v2-sregTM gives NbVMoAl (Ama2, orthorhombic) (remark: doubtful: the average over energy may be far from the value at the Fermi level itself, and can even change the other way) a density of states within about 0.4 eV of the Fermi level of 1.118 states/eV per atom.
DFT-LDA gives LiNbRuPb (F-43m, cubic) a hole mass (harmonic mean over directions) of 0.623 m_e.
DFT-LDA predicts that CaCdSi2O6 (P4/mmm, tetragonal) (m/n superlattice, m = 2, n = 2) (remark: doubtful: it includes the strain energy of another functional's geometry) has a formation energy of -2.75 eV/atom.
r2SCAN+D3(BJ) predicts that TaNbTe4 (P3m1) (4 + 4 superlattice) has a density of states within about 0.4 eV of the Fermi level of 0.706 states/eV per atom.
GGA-PBEsol predicts that NaCdInS3 (Cm, monoclinic) has an electron effective mass of 0.21 m_e.
OFR2 predicts that Cr3Au (Pm-3n, cubic) (remark: doubtful: it includes the strain energy of another functional's geometry) has a formation energy of 0.37 eV/atom.
AM05 predicts that Sc3Sb2Te (P-3m1, trigonal) has a density of states within about 0.4 eV of the Fermi level of 0.432 states/eV per atom.
RPA@PBEsol predicts that FeIr3 (Pm-3m, cubic) (remark: not the ground state; doubtful: it includes the strain energy of another functional's geometry) has a formation energy of 0.00 eV/atom.